[HSE06] 4H-SiC, complex of a vacancy on the silicon sublattice and magnesium at the silicon position (V_Si–Mg_Si), 4H polytype, charge +1, spin 3/2, on the quasi-cubic site of Si and the quasi-cubic site of Si, about C1 symmetry, nucleus: C with 3 Si at 1.85 to 1.87 Å and 1 Mg at 2.20 Å, 3.06 Å from the atom with the most spin (remark: a state with opposed spins is lower; the ground state is unsure): carbon-13 contact hyperfine coupling = 18.2 MHz, ¹³C anisotropic hyperfine parameter b (A∥ = a + 2b) = 16.7 MHz, Voronoi spin population of the atom = 0.544 electrons, l = 0 projected spin population in the atom's PAW sphere = 0.017 electrons, l = 1 component of the spin population in the atom's PAW sphere = 0.288 electrons